transition state for hydrolysis of the Ga-N bond of the GaF2(H2O)-NHGa(OH)2(H2O) cluster model of GaN in water, 3 further explicit waters, in pure water, hydrolysis; at this point: Ga-N breaks by ωB97M-V/SMD//B3LYP-D4 -> Ga-N Wiberg bond order (bond to the leaving group) 0.09, intrinsic atomic orbital charge on the central Ga 1.43 e, intrinsic atomic orbital charge on the leaving N -0.99 e